β-carborundum, La<sub>C</sub>, q = +3, La relaxed off-site, no electron–phonon scattering by HSE06 (partly with r2SCAN force constants) + T-matrix and Boltzmann transport (remark: the same calculation in r2SCAN missed its lab check on dopants that give free carriers; the defect's scattering is probably a little low; may not be converged in the phonon mesh; from a small supercell, whose images affect the defect strongly) => lattice thermal conductivity at 300 K (1e17 defects/cm³) 535 W/(m K), lattice thermal conductivity at 300 K (1e18 defects/cm³) 496 W/(m K), lattice thermal conductivity at 300 K (1e19 defects/cm³) 342 W/(m K), lattice thermal conductivity at 300 K (1e20 defects/cm³) 130 W/(m K)
rhombohedral IGZO (No. 160), As<sub>In</sub>, modeled as ordered, 1 x 10^20 defects per cm^3 of charge +2, ignoring phonon scattering by free carriers, mean over all directions by r2SCAN + T-matrix and Boltzmann transport (remark: this method missed its lab check on dopants that give free carriers; the defect's scattering is probably a little low; the real, disordered material conducts heat much less well) => lattice thermal conductivity at 300 K (free paths limited by boundaries to 20 nm) 5.05 W/(m K), lattice thermal conductivity at 300 K (free paths limited by boundaries to 100 nm) 8.71 W/(m K), lattice thermal conductivity at 300 K (free paths limited by boundaries to 1000 nm) 14.8 W/(m K)